Calculated properties

Task: estimate the TASK on r2SCAN geometries result for SiGe (F-43m) with N on 3.7% of the Ge sites (8.7×10²⁰ cm⁻³) (ordered alloy, periodic array of neutral dopants, at the undoped r2SCAN lattice, site symmetry 3m, no spin-orbit coupling) (remark: not checked against measurements; another form is close in energy, and other methods may prefer it).
Answer: change in VBM energy due to doping, with the host atom cores as reference -0.061 eV, band-unfolding weight of the VBM state 86 %, percentage contribution of nitrogen to the valence band maximum (VBM) 1.7 % and minority-spin VBM minus majority-spin VBM -0.004 eV

Q: What does r2SCAN + Landauer transport give for the CsCl-type NiAl(110) / about 5 Å of melt-quenched TaN / CsCl-type NiAl(110) junction (mean of 3 small samples, listed from the bottom up, close-packed rows parallel) (remark: this method missed its lab check on sharp joins of pure metals; a learned potential made the glass; the film has reacted with the leads)?
A: The specific resistance is 2.68 fΩ m².

Q: What does HSE06 (relaxed in HSE06) give for F occupying the oxygen site in amorphous 2:3:1 In-Ga-Zn oxide (O site, d(In–O) = 2.05, 2.08, 2.11 Å in the defect-free cell, EF = E_CBM, chemical potentials from ½F₂ and ½O₂) (remark: a learned potential made the glass; not checked against measurements; one site in one model; the ion has left its site, so it's more like an interstitial near a neutral vacancy; the glass itself moved as HSE06 relaxed it)?
A: The formation energy at charge -1 is 0.38 eV.

Q: What does HSE06 give for interstitial H near the interface of SiO2 on Si0.75Ge0.25(110) strained to Si (0.6 Å into the Si0.75Ge0.25 from interface 2, bonded to 2 Si at charge +1, bonded to 1 Si at charge -1) (remark: one site in one model; this method missed its lab check)?
A: The +1/-1 trap level above the Si₀.₇₅Ge₀.₂₅ valence band edge is 0.45 eV, the conduction band minimum of Si₀.₇₅Ge₀.₂₅ minus the (+1/-1) charge transition level is 0.44 eV, the +1/-1 trap level above the valence band edge of amorphous SiO₂ is 4.32 eV and the trap depth below the conduction band of amorphous SiO₂, +1/-1 transition is 3.15 eV.

Task: estimate the r2SCAN result for cleavage through a sheet of Sn on Cu sites in the (100) plane of Cu (space group Fm-3m) (3.92 Sn per nm² or 1 per 4 primitive cells of the plane, neutral cell, cut between atomic planes 1.79 Å apart).
Answer: energy per unit area to pull the two half-crystals rigidly apart by 0.25 Å 0.242 J m⁻², energy per unit area to pull the two half-crystals rigidly apart by 0.45 Å 0.594 J m⁻², energy per unit area to pull the two half-crystals rigidly apart by 0.52 Å 0.728 J m⁻², energy per unit area to pull the two half-crystals rigidly apart by 0.65 Å 0.976 J m⁻², energy per unit area to pull the two half-crystals rigidly apart by 0.9 Å 1.416 J m⁻² and energy per unit area to pull the two half-crystals rigidly apart by 1.4 Å 2.051 J m⁻²

Task: estimate the HSE06 + Boltzmann transport with a constant mean free path result for hexagonal BaAlGe (space group P6̄m2, No. 187) (structure optimized with r2SCAN) (remark: the same calculation in r2SCAN missed its lab check; the lattice has imaginary phonons at 295 K in one or more functionals; so anisotropic that a polycrystal's value can lie far from the mean).
Answer: ordinary RH at 295 K (H ∥ a, low-field limit, negative if electron-like) 2.70 ×10⁻¹⁰ m³/C, normal Hall coefficient at 295 K in a weak magnetic field parallel to c (negative for n-type conduction) -3.16 ×10⁻¹⁰ m³/C and direction-averaged ordinary low-field Hall coefficient RH at 295 K (negative for electrons) 0.747 ×10⁻¹⁰ m³/C

Q: What does LAK with a full core hole on r2SCAN geometries give for an O atom (neighbours Zn at 1.99 Å (which has 3 O), Zn at 2.05 Å (3 O), In at 2.16 Å (5 O), In at 2.17 Å (5 O); 2.8 Å from the defect) at an O vacancy (charge 0; the missing O was bonded to 1 In and 3 Zn; nearest metals Zn at 1.6 Å, In at 1.6 Å, Zn at 2.3 Å, Zn at 3.0 Å and Zn at 3.1 Å) in InGaZnO₄ in a low-density amorphous state at 4.75 g/cm³ (broadening of 1 eV, energy axis shifted so the ZnO peak matches experiment) (remark: not checked against measurements; a learned potential made the glass; includes a lasting rearrangement of the glass)?
A: The absolute height of the 1st of 3 peaks in the oxygen K-edge absorption spectrum is 0.97 Mb, the O K-edge XAS intensity at the top of peak 2 of 3 (as a cross section) is 0.98 Mb and the O K-edge XANES peak cross-section (peak 3 of 3) is 0.56 Mb.

Task: estimate the rev-vdW-DF2 result for the reaction NH3* + I* → NH2* + HI* on Ni-terminated δ-Ni2Si(100) (axes b < a < c) (remark: this method missed its lab check).
Answer: activation energy Ea (reference: reactants adsorbed separately) 1.98 eV

Task: estimate the r2SCAN+rVV10 result for Cr(CO)₆ on trimethylsilylated α-cristobalite SiO₂(101) (2.4 OSiMe3 and 2.4 OH per nm²) (not dissociated, surface concentration 0.61E14 cm-2) (remark: not checked against measurements; one of several forms of this termination).
Answer: electronic adsorption energy ΔE_ads, exothermic negative -0.47 eV

Q: What does ωB97X-D3(BJ) give for gaseous IF5⁻ (doublet, anion of: iodine pentafluoride)?
A: The minimum I–F distance between central atom and ligand is 1.980 Å, the center-to-ligand d_max(I–F) is 2.209 Å, the min ∠F-I-F is 88 deg and the θ_max(F–I–F) is 180 deg.

Q: What does rev-vdW-DF2//r2SCAN+rVV10 give for the reaction Si-H* + CoCp2 → Si-Co(C5H5)* + CpH (ligand exchange on a hydrogen-ended surface) on Si(100)-(2×1), with one H on each dimer atom (1.18 nm² cell) (remark: not checked against measurements)?
A: The energy of adsorption before reaction, with negative values for bound states is -0.57 eV, the overall reaction energy at the best site found, separated reactants to separated products is 0.34 eV and the reaction energy from separated reactants to adsorbed products, before desorption is 0.12 eV.

Q: What does transition-state theory on optB88-vdW//r2SCAN+rVV10 give for WCl5 adsorbed on a full inhibitor layer of acetylacetone (enol) (bound by Hacac → C5H7O2* + ½ H2; 2.7 per nm²), less one molecule per cell, on bare tungsten(110) (10 Pa gas pressure, 1.48 nm² cell) (remark: not checked against measurements; with estimated vibrations)?
A: The log10 θeq of the intact molecule at 400 °C, neglecting reactions is 0.0.